[r2SCAN+U] PuGdO4 (space group I41/amd): E_hull = 5 meV/atom, D_calc = 10.05 g cm⁻³
[r2SCAN meta-GGA] SnAu3Mg5 (space group P63/mcm): imaginary dielectric function ε2 (interband only) at 3 eV = 6.7, imaginary dielectric function ε2 (interband only) at 5 eV = 3.1